Simulation summary

We ran rSCAN on TiCoBi (F-43m) (at the lattice parameters of ZrCoBi) and found that its highest spin moment of any atom is 0.251 μ_B.

When cubic CdTe (-4.5% [111] uniaxial strain, lateral dimensions fixed) is calculated with PBE, the mean nearest-neighbour distance is 2.811 Å, the distance from tellurium to the closest atom in its first coordination shell is 2.811 Å and the longest Te bond length in the first coordination shell is 2.829 Å.

We ran GLLB-SC on Mg4GeSiO8 (P3m1) (+1.6% uniaxial strain along [0001], other dimensions held) and found that its directionally averaged hole effective mass (harmonic mean) is 5.511 m0.

When CdZnSnO4 (Imma) is calculated with PBEsol, the longest O bond length in the first coordination shell is 2.323 Å.

We ran r2SCAN on InGaAl2O6 (Cm) (under biaxial strain of -3% in the (010) plane, other dimensions fixed) and found that its calculated lowest direct band-gap energy E_dir is 4.247 eV.

We ran PBEsol on Pb4Zr2Sb2O13 (Imm2) and found that its calculated lowest direct band-gap energy E_dir is 2.067 eV.

We ran PBE+D3(BJ) on AlBN2 (P-3m1) (under 1.5 GPa) and found that its directionally averaged hole effective mass (harmonic mean) is 2.429 m0.

We ran PBEsol on ZnGeCSe (I2_12_12_1) (under 20 GPa) and found that its cell volume per atom is 14.4 A^3/atom.